Calculated properties

Crystal; Space group; Functional; Result
O3RhTb; Pnma; DFT (r2SCAN); "mean phonon frequency (Tb) 135 cm-1; mean phonon frequency (Rh) 245 cm-1; mean phonon frequency (O) 448 cm-1"
Al3FeO8Zn2; R-3m; r2SCAN+U; "mean phonon frequency (Zn) 198 cm-1; mean phonon frequency (Fe) 272 cm-1; mean phonon frequency (Al) 418 cm-1; mean phonon frequency (O) 504 cm-1"